Simulation summary

the gas-phase dissociative electron attachment e⁻ + AsH2Br → AsHBr + H⁻ by ωB97M-V//ωB97X-D3(BJ) (remark: not checked against measurements) -> thermodynamic threshold energy at 0 K 2.15 eV
dissociative electron attachment to gas-phase B(SiCl3)Cl2 yielding Cl⁻ and B(SiCl3)Cl by r2SCAN-D4//ωB97X-D3(BJ) (remark: not checked against measurements) -> thermodynamic threshold energy at 0 K 1.39 eV